Calculated properties

bilayer H-MoTe₂ with 3R-type AbA BcB stacking, bottom-up stacking notation, uppercase anions, clamped-ion calculation with symmetric dual-gate doping and 300 K carriers
functional: rev-vdW-DF2
remark: not checked against measurements; rough if the carriers fill a light pocket
μ − E_VBM at an areal hole density of 3×10¹³ cm⁻²: 14 meV
μ − E_VBM at an areal hole density of 1×10¹³ cm⁻²: 49 meV
μ − E_VBM at an areal hole density of 0.3×10¹³ cm⁻²: 81 meV
Fermi energy minus conduction-band-edge energy for a 2D electron concentration of 0.3×10¹³ cm⁻²: -83 meV
Fermi energy minus conduction-band-edge energy for a 2D electron concentration of 1×10¹³ cm⁻²: -50 meV
Fermi energy minus conduction-band-edge energy for a 2D electron concentration of 3×10¹³ cm⁻²: -16 meV

AbbA BccB-stacked parallel GaSe bilayer, bottom-up stacking notation, uppercase anions, clamped-ion calculation with symmetric dual-gate doping and 300 K carriers
functional: LDA
remark: not checked against measurements; rough if the carriers fill a light pocket
μ − E_VBM at an areal hole density of 3×10¹³ cm⁻²: 21 meV
μ − E_VBM at an areal hole density of 1×10¹³ cm⁻²: 55 meV
μ − E_VBM at an areal hole density of 0.3×10¹³ cm⁻²: 88 meV
Fermi energy minus conduction-band-edge energy for a 2D electron concentration of 0.3×10¹³ cm⁻²: 0 meV
Fermi energy minus conduction-band-edge energy for a 2D electron concentration of 1×10¹³ cm⁻²: 51 meV
Fermi energy minus conduction-band-edge energy for a 2D electron concentration of 3×10¹³ cm⁻²: 113 meV

anti-aligned PtSe₂ bilayer in the AbC AcB registry, bottom-up stacking notation, uppercase anions, clamped-ion calculation with symmetric dual-gate doping and 300 K carriers
functional: rev-vdW-DF2 with spin-orbit coupling
remark: not checked against measurements; rough if the carriers fill a light pocket
μ − E_VBM at an areal hole density of 3×10¹³ cm⁻²: -27 meV
μ − E_VBM at an areal hole density of 1×10¹³ cm⁻²: 13 meV
μ − E_VBM at an areal hole density of 0.3×10¹³ cm⁻²: 49 meV
Fermi energy minus conduction-band-edge energy for a 2D electron concentration of 0.3×10¹³ cm⁻²: -43 meV
Fermi energy minus conduction-band-edge energy for a 2D electron concentration of 1×10¹³ cm⁻²: -5 meV
Fermi energy minus conduction-band-edge energy for a 2D electron concentration of 3×10¹³ cm⁻²: 41 meV

polar AbA BcB configuration of parallel bilayer MoS₂, bottom-up stacking notation, uppercase anions, clamped-ion calculation with symmetric dual-gate doping and 300 K carriers
functional: rev-vdW-DF2
remark: not checked against measurements; rough if the carriers fill a light pocket
μ − E_VBM at an areal hole density of 3×10¹³ cm⁻²: -64 meV
μ − E_VBM at an areal hole density of 1×10¹³ cm⁻²: -7 meV
μ − E_VBM at an areal hole density of 0.3×10¹³ cm⁻²: 33 meV
Fermi energy minus conduction-band-edge energy for a 2D electron concentration of 0.3×10¹³ cm⁻²: -84 meV
Fermi energy minus conduction-band-edge energy for a 2D electron concentration of 1×10¹³ cm⁻²: -51 meV
Fermi energy minus conduction-band-edge energy for a 2D electron concentration of 3×10¹³ cm⁻²: -18 meV

parallel-stacked 3-layer WSe₂ with an AbA BcB AbA sequence, bottom-up stacking notation, uppercase anions, clamped-ion calculation with symmetric dual-gate doping and 300 K carriers
functional: r2SCAN+rVV10
remark: not checked against measurements; rough if the carriers fill a light pocket
μ − E_VBM at an areal hole density of 3×10¹³ cm⁻²: -72 meV
μ − E_VBM at an areal hole density of 1×10¹³ cm⁻²: -12 meV
μ − E_VBM at an areal hole density of 0.3×10¹³ cm⁻²: 29 meV
Fermi energy minus conduction-band-edge energy for a 2D electron concentration of 0.3×10¹³ cm⁻²: -68 meV
Fermi energy minus conduction-band-edge energy for a 2D electron concentration of 1×10¹³ cm⁻²: -35 meV
Fermi energy minus conduction-band-edge energy for a 2D electron concentration of 3×10¹³ cm⁻²: -2 meV

3-layer stack of InSe in AbbA CaaC AbbA stacking, bottom-up stacking notation, uppercase anions, clamped-ion calculation with symmetric dual-gate doping and 300 K carriers
functional: rev-vdW-DF2
remark: not checked against measurements; rough if the carriers fill a light pocket
μ − E_VBM at an areal hole density of 3×10¹³ cm⁻²: 13 meV
μ − E_VBM at an areal hole density of 1×10¹³ cm⁻²: 49 meV
μ − E_VBM at an areal hole density of 0.3×10¹³ cm⁻²: 82 meV
Fermi energy minus conduction-band-edge energy for a 2D electron concentration of 0.3×10¹³ cm⁻²: 65 meV
Fermi energy minus conduction-band-edge energy for a 2D electron concentration of 1×10¹³ cm⁻²: 144 meV
Fermi energy minus conduction-band-edge energy for a 2D electron concentration of 3×10¹³ cm⁻²: 404 meV

a parallel bilayer of MoSe2 in AbA BcB stacking, sites lettered from the bottom, anions in capitals, doped by two symmetric gates, carriers at 300 K, atoms held fixed
functional: rev-vdW-DF2
remark: not checked against measurements; rough if the carriers fill a light pocket
μ − E_VBM at an areal hole density of 3×10¹³ cm⁻²: -46 meV
μ − E_VBM at an areal hole density of 1×10¹³ cm⁻²: 4 meV
μ − E_VBM at an areal hole density of 0.3×10¹³ cm⁻²: 41 meV
Fermi energy minus conduction-band-edge energy for a 2D electron concentration of 0.3×10¹³ cm⁻²: -71 meV
Fermi energy minus conduction-band-edge energy for a 2D electron concentration of 1×10¹³ cm⁻²: -38 meV
Fermi energy minus conduction-band-edge energy for a 2D electron concentration of 3×10¹³ cm⁻²: -4 meV

3-layer stack of BN in Ab Bc Ab stacking, bottom-up stacking notation, uppercase anions, clamped-ion calculation with symmetric dual-gate doping and 300 K carriers
functional: LDA
remark: not checked against measurements; rough if the carriers fill a light pocket
μ − E_VBM at an areal hole density of 3×10¹³ cm⁻²: -8 meV
μ − E_VBM at an areal hole density of 1×10¹³ cm⁻²: 28 meV
μ − E_VBM at an areal hole density of 0.3×10¹³ cm⁻²: 61 meV

bilayer MoSSe with the Se–Se interface (S–Mo–Se/Se–Mo–S) and AbA BcB stacking, bottom-up stacking notation, uppercase anions, clamped-ion calculation with symmetric dual-gate doping and 300 K carriers
functional: rev-vdW-DF2
remark: not checked against measurements; rough if the carriers fill a light pocket
μ − E_VBM at an areal hole density of 3×10¹³ cm⁻²: -42 meV
μ − E_VBM at an areal hole density of 1×10¹³ cm⁻²: 6 meV
μ − E_VBM at an areal hole density of 0.3×10¹³ cm⁻²: 43 meV
Fermi energy minus conduction-band-edge energy for a 2D electron concentration of 0.3×10¹³ cm⁻²: -73 meV
Fermi energy minus conduction-band-edge energy for a 2D electron concentration of 1×10¹³ cm⁻²: -40 meV
Fermi energy minus conduction-band-edge energy for a 2D electron concentration of 3×10¹³ cm⁻²: -6 meV

stack of two identically oriented MoSi₂N₄ monolayers in the AbBcBbA BcCaCcB arrangement, bottom-up stacking notation, uppercase anions, clamped-ion calculation with symmetric dual-gate doping and 300 K carriers
functional: rev-vdW-DF2
remark: not checked against measurements; rough if the carriers fill a light pocket
μ − E_VBM at an areal hole density of 3×10¹³ cm⁻²: -52 meV
μ − E_VBM at an areal hole density of 1×10¹³ cm⁻²: -3 meV
μ − E_VBM at an areal hole density of 0.3×10¹³ cm⁻²: 36 meV
Fermi energy minus conduction-band-edge energy for a 2D electron concentration of 0.3×10¹³ cm⁻²: -27 meV
Fermi energy minus conduction-band-edge energy for a 2D electron concentration of 1×10¹³ cm⁻²: 6 meV
Fermi energy minus conduction-band-edge energy for a 2D electron concentration of 3×10¹³ cm⁻²: 43 meV

AbA-CaC-AbA polytype of 3-layer WS₂, bottom-up stacking notation, uppercase anions, clamped-ion calculation with symmetric dual-gate doping and 300 K carriers
functional: rev-vdW-DF2 with spin-orbit coupling
remark: not checked against measurements; rough if the carriers fill a light pocket
μ − E_VBM at an areal hole density of 3×10¹³ cm⁻²: -91 meV
μ − E_VBM at an areal hole density of 1×10¹³ cm⁻²: -21 meV
μ − E_VBM at an areal hole density of 0.3×10¹³ cm⁻²: 22 meV
Fermi energy minus conduction-band-edge energy for a 2D electron concentration of 0.3×10¹³ cm⁻²: -50 meV
Fermi energy minus conduction-band-edge energy for a 2D electron concentration of 1×10¹³ cm⁻²: -14 meV
Fermi energy minus conduction-band-edge energy for a 2D electron concentration of 3×10¹³ cm⁻²: 30 meV

anti-aligned HfS₂ bilayer in the AbC AcB registry, bottom-up stacking notation, uppercase anions, clamped-ion calculation with symmetric dual-gate doping and 300 K carriers
functional: LDA
remark: not checked against measurements; rough if the carriers fill a light pocket
μ − E_VBM at an areal hole density of 3×10¹³ cm⁻²: -104 meV
μ − E_VBM at an areal hole density of 1×10¹³ cm⁻²: -33 meV
μ − E_VBM at an areal hole density of 0.3×10¹³ cm⁻²: 17 meV
Fermi energy minus conduction-band-edge energy for a 2D electron concentration of 0.3×10¹³ cm⁻²: -58 meV
Fermi energy minus conduction-band-edge energy for a 2D electron concentration of 1×10¹³ cm⁻²: -24 meV
Fermi energy minus conduction-band-edge energy for a 2D electron concentration of 3×10¹³ cm⁻²: 13 meV